First-principles data

[r2SCAN] TiNb5 (Cmmm): density of states within about 0.2 eV of the Fermi level = 1.461 states/eV per atom